DFT-PBEsol predicts that cubic SrVO$_{3}$ (applied [110]–[001] shear of +6.75%) (remark: doubtful) has an E$_{strained}$ − E$_{unstrained}$ of 18.67 meV/atom and a shear stress of 8.012 GPa.